## bare W(110) surface, reaction [C2H3O2]* + Zr(NMe2)4 → NMe2* + [C2H3O2]Zr(NMe2)3* (Zr(NMe2)4 = tetrakis(dimethylamido)zirconium) at a full inhibitor layer of acetic acid (bound by AcOH → C2H3O2* + ½ H2; 7.4 per nm²), supercell area 1.48 nm², p_gas = 10 Pa
transition-state theory on r²SCAN+rVV10 results
remark: not checked against measurements; from a constrained structure, not a true saddle; the final products' energy is unknown; with estimated vibrations
log10 of the net turnover frequency in s⁻¹ at 150 °C, neglecting competing reactions: -83.5
log10 of the net turnover frequency in s⁻¹ at 250 °C, neglecting competing reactions: -68.9
log10 of the net turnover frequency in s⁻¹ at 350 °C, neglecting competing reactions: -59.0

## amorphous SiO2 surface bearing 4.1 OH groups per nm², reaction C2H3O2* + H2O → AcOH + OH* at a full inhibitor layer of acetic acid (bound by AcOH + OH* → C2H3O2* + H2O; 3.4 per nm²), supercell area 1.45 nm², p_gas = 10 Pa
transition-state theory on rev-vdW-DF2//r²SCAN+rVV10 results
remark: r2SCAN+rVV10 missed its lab check on layers' densities and losses; one patch of a glass that a learned potential made; the loss may only thin the layer; the saddle covers only part of the step; the slab has a lower form
log10 of the net turnover frequency in s⁻¹ at 150 °C, neglecting competing reactions: 0.5
log10 of the net turnover frequency in s⁻¹ at 250 °C, neglecting competing reactions: 0.4
log10 of the net turnover frequency in s⁻¹ at 350 °C, neglecting competing reactions: 0.3
log10 of the net turnover frequency in s⁻¹ at 450 °C, neglecting competing reactions: 0.3

## bare Ru(0001) surface, reaction HfCl4 → HfCl3* + Cl* at a full inhibitor layer of butylamine (bound by BuNH2 → C4H10N* + ½ H2; 2.5 per nm²), supercell area 1.57 nm², p_gas = 10 Pa
transition-state theory on optB88-vdW//r²SCAN+rVV10 results
remark: not checked against measurements; the inhibitors move aside, over an unknown barrier; with estimated vibrations
log10 of the net turnover frequency in s⁻¹ at 150 °C, neglecting competing reactions: 4.2
log10 of the net turnover frequency in s⁻¹ at 250 °C, neglecting competing reactions: 3.2
log10 of the net turnover frequency in s⁻¹ at 350 °C, neglecting competing reactions: 0.6

## amorphous Si3N4 with 4.3 NH2 and 4.3 NH per nm², reaction N-H* + SiMe3(NEt2) → N-SiMe3* + HNEt2 (SiMe3(NEt2) = (diethylamino)trimethylsilane), 1.16 nm² cell, gas at 10 Pa
transition-state theory on r²SCAN+rVV10 results
remark: this method missed its lab check on sticking probabilities; its edge-sharing tetrahedra may be unusually reactive; one patch of a glass that a learned potential made; the slab has a lower form
log10 of the net turnover frequency in s⁻¹ at 150 °C, neglecting competing reactions: -12.6
log10 of the net turnover frequency in s⁻¹ at 250 °C, neglecting competing reactions: -10.8
log10 of the net turnover frequency in s⁻¹ at 350 °C, neglecting competing reactions: -9.6
log10 of the net turnover frequency in s⁻¹ at 450 °C, neglecting competing reactions: -8.7